Simulation summary

Calculations on La-123 (Pmmm) with r2SCAN yield an elastic constant (C44) of 59.9 GPa, an elastic constant (C55) of 47.7 GPa and an elastic constant (C66) of 83.8 GPa. With r2SCAN, we obtain for ZnAs (Imm2) a permittivity at 633 nm (ε1) of 0.39 and a permittivity at 633 nm (ε2) of 4.4.